Computed values

With PBE+U, we obtain for Na2V6O15 (space group Cm) an enthalpy of formation of -2.35 eV/atom.
Calculations on Mo2SSe3 (space group P-6m2) with HSE06@PBE yield a calculated band gap of 0.87 eV.